In experiments on unstrained VC0.5 (alloy, orthorhombic, Pbcn), the band gap is 0 eV (a metal, no gap).
Q: What does r2SCAN+rVV10 give for CV2 (space group R-3m) (keeping the Mo2C lattice)?
A: The theoretical bandgap energy is 0.0 eV.

Q: What does GGA-PBEsol give for HgBe4Se4Te (space group Imm2)?
A: The theoretical bandgap energy is 1.4 eV.